Computed values

According to PET-OMat-S (machine-learned potential), Mo3CrN4 (P-6m2, hexagonal) (P3m1 chemical order, 6% hetero-pairs) has a formation energy of -0.50 eV per atom.
At the PET-MAD-S 1.6 (machine-learned potential) level, Li5Sb (R32) shows a formation energy of -0.37 eV per atom.